DFT results

## trigonal Mg2Pb3S6Sn [P3m1, No. 156], Te_S (site 2 of 6), on 1 of 18 sublattice sites
GGA-PBE results
substitution energy E_sub: 0.87 eV

## rhombohedral ordered CdSe0.5Te0.5 [R3m, No. 160], Sb_Cd (next to 3 Se and 1 Te), on 1 of 14 sublattice sites
PBE+D4 results
remark: doubtful: it includes the strain energy of another functional's geometry
substitution energy E_sub: 2.23 eV

## rhombohedral AlGaPSb [R3m, No. 160], Mg_Al, on 1 of 7 sublattice sites
GGA-PBE results
remark: doubtful
substitution energy E_sub: -0.53 eV

## Al2AsP [P-4m2], Ge substituting for Al, 1 in 16
revPBE+D3(BJ) results
remark: doubtful: it includes the strain energy of another functional's geometry
substitution energy E_sub: 1.77 eV

## HfSnS4 [P-3m1], Fe substituting for Hf, 1 in 4
DFT-LDA results
remark: doubtful: it includes the strain energy of another functional's geometry
substitution energy E_sub: 5.07 eV

## CdI2-type hafnium(IV) sulfide, N_S, on 1 of 18 sublattice sites
r2SCAN+rVV10 results
substitution energy E_sub: 1.81 eV

## cubic C6Cs2IrLiN6 [Fm-3m, No. 225], K_Cs, on 1 of 4 sublattice sites
PET-MAD-S 1.6 (machine-learned potential) results
substitution energy E_sub: 0.59 eV

## trigonal InN3Sc2 [P-3m1, No. 164], C_N (next to 6 Sc), on 1 of 12 sublattice sites
GGA-PBEsol results
substitution energy E_sub: 3.93 eV

## CNb2P MAX phase, B_C, on 1 of 8 sublattice sites
GGA-PBEsol results
substitution energy E_sub: -0.19 eV

## hexagonal MoS4Zr [P-6m2, No. 187], Br_S (next to 3 Mo), on 1 of 16 sublattice sites
r2SCAN+D3(BJ) results
substitution energy E_sub: 0.74 eV

## tetragonal K3O8Ta [I-42m, No. 121], Na_K (8-fold site), on 1 of 6 sublattice sites
DFT-LDA results
remark: doubtful: it includes the strain energy of another functional's geometry
substitution energy E_sub: 0.66 eV

## rhombohedral AlGaO3 [R3, No. 146], Cl_O (site 2 of 2), on 1 of 24 sublattice sites
GGA-PBEsol results
substitution energy E_sub: 5.52 eV

## beta-MoSi2 [P6222], B substituting for Si, 1 in 18
GGA-PBEsol results
substitution energy E_sub: 1.31 eV

## monoclinic Cd3S3SeZn [Pm, No. 6], Li_Zn, on 1 of 4 sublattice sites
SCAN results
remark: doubtful: it includes the strain energy of another functional's geometry
substitution energy E_sub: 0.41 eV

## Cu2InAlO4 [P-1], Hg substituting for Al, 1 in 4
GGA-PBE results
remark: doubtful
substitution energy E_sub: 6.65 eV

## monoclinic ordered Ga0.75Al0.25As [Pm, No. 6], Fe_Ga (site 1 of 3), on 1 of 12 sublattice sites
GGA-PBEsol results
substitution energy E_sub: 1.97 eV

## C15 Laves phase BaPd2 [Fd-3m, No. 227], Cu_Pd, on 1 of 16 sublattice sites
GGA-PBEsol results
substitution energy E_sub: 0.90 eV

## rock salt silver monochloride, Ni_Ag, on 1 of 16 sublattice sites
GGA-PBEsol results
remark: doubtful
substitution energy E_sub: 1.15 eV

## trigonal ordered Ga0.5Al0.5As [P3m1, No. 156], Ti_Ga (site 3 of 3), on 1 of 9 sublattice sites
GGA-PBE results
remark: doubtful: it includes the strain energy of another functional's geometry
substitution energy E_sub: 0.55 eV

## orthorhombic Cu2FeSnS4 (copper iron tin sulphide) [Fmm2, No. 42], Ga_Sn, on 1 of 4 sublattice sites
PET-OMat-S (machine-learned potential) results
substitution energy E_sub: -0.88 eV

## Ge3Si [R3m], Sb substituting for Ge (next to 4 Ge), 1 in 21
GGA-PBEsol results
remark: doubtful: it includes the strain energy of another functional's geometry
substitution energy E_sub: 0.90 eV

## Pt2SSe2Te [P3m1], As substituting for S, 1 in 4
PBE+D3(BJ) results
substitution energy E_sub: 0.10 eV

## orthorhombic TiSi (titanium monosilicide) [Cmmm, No. 65], W_Ti, on 1 of 16 sublattice sites
MACE-MPA-0 (machine-learned potential) results
substitution energy E_sub: 1.36 eV

## monoclinic BiIn2SbTe6 [Cm, No. 8], Cd_In (site 2 of 2), on 1 of 6 sublattice sites
PET-OMAD-S (machine-learned potential) results
remark: doubtful: it includes the strain energy of another functional's geometry
substitution energy E_sub: 0.25 eV

## rhombohedral ordered In0.5Al1.5O3 [R3, No. 146], Ge_Al (site 1 of 3), on 1 of 12 sublattice sites
MACE-MPA-0+D3(BJ) (machine-learned potential) results
substitution energy E_sub: 4.46 eV

## Sn3SiS8, Bi substituting for Sn (site 2 of 2) in a sheet, 1 in 6
PET-OMat-S (machine-learned potential) results
substitution energy E_sub: 0.98 eV

## 2H-plumbous iodide, Ga_Pb, -0.75% biaxial strain in the (0001) plane, 1/9 doping
MACE-MPA-0+D3(BJ) (machine-learned potential) results
substitution energy E_sub: 1.01 eV

## zinc-blende CdTe [F-43m], As substituting for Te, 1 in 16
GGA-PBEsol results
substitution energy E_sub: 1.35 eV

## NbWSe4 [P-3m1], Cl substituting for Se (site 4 of 4), 1 in 24
PET-MAD-S 1.6 (machine-learned potential) results
remark: doubtful: it includes the strain energy of another functional's geometry
substitution energy E_sub: -1.04 eV

## WMo3N4 [P-6m2], B substituting for N (next to 3 Mo and 3 W), 1 in 16
GGA-PBEsol results
substitution energy E_sub: 0.24 eV

## zinc blende aluminium nitride, Cd_Al, on 1 of 27 sublattice sites
GGA-PBE results
substitution energy E_sub: 5.92 eV

## trigonal Ag3Al6Co [P3m1, No. 156], Pb_Al (next to 1 Co), on 1 of 18 sublattice sites
GGA-PBE results
substitution energy E_sub: 1.37 eV